compound & symmetry & method & theoretical direct band gap [eV] \\
\hline
Cs₄SnTe₄ & #121 & HSE06 & 2.56 \\